Simulation summary

- AlCuPt2 [P4/mmm, #123]: MACE-MPA-0 (machine-learned potential) softest optical mode frequency at q = 0 (negative if unstable) 99.94 cm-1
- Pd2SrAs2 [I4/mmm, #139], at p = 4 GPa: PET-MAD-S 1.6 (machine-learned potential) softest optical mode frequency at q = 0 (negative if unstable) 37.78 cm-1
- C, sheet, -2% uniaxial strain in its plane, at right angles to a shortest lattice vector: GGA-PBE softest optical mode frequency at q = 0 (negative if unstable) 868.8 cm-1
- TiSrBaO4 [I4mm, #107]: GGA-PBEsol softest optical mode frequency at q = 0 (negative if unstable) 72.81 cm-1, ε∞ (isotropic average) 5.174, mean long-wavelength refractive index 2.275, birefringence (ne − no) -0.069